Simulation summary

1. alpha-cristobalite SiO2 (101) surface carrying 4.9 × 10¹⁴ single silanols/cm², band of the Hf-O stretch of O bonded to C and Hf (mixed with the O-C stretch of CH3 bonded to O; 2 modes per cell) at the reacting site before the step O-Hf(OMe)3* + H2S → O-Hf(OMe)2(SH)* + MeOH (earlier: Hf(OMe)4 monomer binds at O-H and loses OMe as MeOH), supercell cross-section 1.6 nm²: r²SCAN+rVV10 (remark: not checked against measurements; less sure, as it couples to atoms that were held) infrared intensity (per cell, field normal to the surface) 32 km/mol